Simulation summary

With v2-sregTM, we obtain for the (110) surface plane of tetragonal VPtGa (I4mm, #107) (9.8 Å thick layer) a density of states within about 0.2 eV of the Fermi level of 0.713 states/eV per atom.

Calculations on a (101) film of Sr3Co2O4Cl2 (approximately 8 Å thick, with Mn on the outermost Co sites) with DFT-PBEsol yield a density of states within about 0.2 eV of the Fermi level of 0.319 states/eV per atom, a spin polarisation near the Fermi level of -71.65 % and a largest spin moment on one atom of 3.783 μB.

With DFT-PBEsol, we obtain for the (11-20) surface plane of rhombohedral Ta2VC2 (R-3m, #166) (7.7 Å thick layer) a density of states within about 0.2 eV of the Fermi level of 0.698 states/eV per atom.

Calculations on the (110) surface plane of tetragonal MgTi2Mo (P4/mmm, #123) (6.8 Å thick layer) with optPBE-vdW yield a density of states within about 0.2 eV of the Fermi level of 1.355 states/eV per atom.

With DFT (LDA), we obtain for the (010) surface of Ca3Ni2Sn4 (C2/m) (9.1 Å film) a density of states within about 0.2 eV of the Fermi level of 0.653 states/eV per atom.

Calculations on the (100) surface plane of tetragonal MgPd5Zn2 (I4/mmm, #139) (10.2 Å thick layer) with r²SCAN+D3(BJ)+SOC yield a density of states within about 0.2 eV of the Fermi level of 0.205 states/eV per atom.

Calculations on the (110) surface plane of tetragonal Ti3Co2Cu (P4/mmm, #123) (8.3 Å thick layer) with SOGGA yield a density of states within about 0.2 eV of the Fermi level of 1.054 states/eV per atom, a spin polarisation near the Fermi level of 12.52 % and a largest spin moment on one atom of 0.322 μB.

Calculations on the (11-20) surface plane of rhombohedral Hf3C2 (R-3m, #166) (4.9 Å thick layer) with DFT-r2SCAN yield a density of states within about 0.2 eV of the Fermi level of 0.579 states/eV per atom.

With DFT-HSE06, we obtain for rhombohedral AlBiS2 (R-3m, #166) a density of states within about 0.2 eV of the Fermi level of 0.101 states/eV per atom.

Calculations on the (10-11) surface plane of rhombohedral Ag2Cu2In (R-3m, #166) (7.5 Å thick layer) with r²SCAN+D3(BJ)-ATM (remark: doubtful) yield a density of states within about 0.2 eV of the Fermi level of 0.332 states/eV per atom.

Calculations on the (11-20) surface plane of trigonal Zr4Sb2AsP (P-3m1, #164) (3.8 Å thick layer) with DFT-HSE06 yield a density of states within about 0.2 eV of the Fermi level of 0.381 states/eV per atom.

With DFT (LDA), we obtain for the (001) surface plane of tetragonal Nb2Mo (I4/mmm, #139) (9.7 Å thick layer) a density of states within about 0.2 eV of the Fermi level of 1.232 states/eV per atom.

With DFT-HSE06, we obtain for the (100) surface plane of orthorhombic CaMg5Cu2 (Immm, #71) (10.2 Å thick layer) (remark: doubtful) a density of states within about 0.2 eV of the Fermi level of 0.535 states/eV per atom.

With DFT-PBEsol, we obtain for the (0001) surface of Pt4B (R-3m) (10.5 Å film) a density of states within about 0.2 eV of the Fermi level of 0.717 states/eV per atom.

With DFT (LDA), we obtain for the (11-20) surface of Sc4InC2S (P-6m2) (5.0 Å film) a density of states within about 0.2 eV of the Fermi level of 0.487 states/eV per atom.

With DFT-HSE06, we obtain for the (010) surface plane of orthorhombic Fe6PdNi5 (Cmmm, #65) (10.6 Å thick layer) a density of states within about 0.2 eV of the Fermi level of 0.256 states/eV per atom.

Calculations on the (100) surface plane of triclinic Au4InSi (P-1, #2) (8.9 Å thick layer) with DFT-r2SCAN (remark: doubtful: the cells may differ in a second way, such as a distortion that only some of them made, so their differences needn't come from the stated change) yield a density of states within about 0.2 eV of the Fermi level of 0.329 states/eV per atom.

Calculations on the (110) surface plane of cubic MgPtNiAl (F-43m, #216) (8.5 Å thick layer) with DFT-HSE06 yield a density of states within about 0.2 eV of the Fermi level of 0.305 states/eV per atom.

Calculations on rhombohedral LaAuCu2 (R3m, #160) with r²SCAN+rVV10 yield a density of states within about 0.2 eV of the Fermi level of 0.604 states/eV per atom and a mean Fermi velocity of 4.632 10⁵ m/s.

With DFT-r2SCAN, we obtain for the (100) surface of HfW2TiO8 (Imm2) (10.1 Å film) a density of states within about 0.2 eV of the Fermi level of 0.298 states/eV per atom.

With MS-PBEl, we obtain for a (100) film of LaIrGeN (slab thickness of about 10 Å, indexed in the ordered cell, Ir atoms nearest the surface replaced with Pd) a density of states within about 0.2 eV of the Fermi level of 0.384 states/eV per atom.

Calculations on the (010) surface of Ca3YZr2N6 (C2/m) (15.1 Å film) with DFT-PBEsol yield a density of states within about 0.2 eV of the Fermi level of 0.479 states/eV per atom.

With DFT-PBEsol, we obtain for the (100) surface plane of triclinic Au3Ge2 (P-1, #2) (9.8 Å thick layer) a density of states within about 0.2 eV of the Fermi level of 0.390 states/eV per atom.

Calculations on the (010) surface plane of orthorhombic TaW3 (Immm, #71) (6.7 Å thick layer) with HISS (remark: doubtful) yield a density of states within about 0.2 eV of the Fermi level of 0.668 states/eV per atom.

With DFT-HSE06, we obtain for tetragonal SrPdZnSn2 (P4/nmm, #129) a density of states within about 0.2 eV of the Fermi level of 0.339 states/eV per atom.

With DFT-PBEsol, we obtain for a (100) film of HfNbPd (about 8 Å thick (on the ordered crystal's own axes), with Ag for the outermost Pd) a density of states within about 0.2 eV of the Fermi level of 0.893 states/eV per atom.

With DFT-PBEsol, we obtain for the (110) surface of MgLaCuZn (F-43m) (9.7 Å film) a density of states within about 0.2 eV of the Fermi level of 0.597 states/eV per atom.

Calculations on the (001) surface plane of tetragonal NbGa (I41/amd, #141) (4.9 Å thick layer) with DFT-PBEsol yield a density of states within about 0.2 eV of the Fermi level of 0.374 states/eV per atom.

With DFT-r2SCAN, we obtain for a (10-10) film of YAgSn (approximately 8 Å thick, with Au on the outermost Ag sites) a density of states within about 0.2 eV of the Fermi level of 0.526 states/eV per atom.

Calculations on PtSn4-type IrSn4 with HISS (remark: doubtful) yield a density of states within about 0.2 eV of the Fermi level of 0.302 states/eV per atom.

Calculations on monoclinic Ba3Sr (C2/m, #12) with DFT-r2SCAN yield a density of states within about 0.2 eV of the Fermi level of 1.619 states/eV per atom.

With DFT-PBEsol, we obtain for the (010) surface plane of monoclinic Y2IrGe (P21/m, #11) (8.2 Å thick layer) a density of states within about 0.2 eV of the Fermi level of 0.800 states/eV per atom.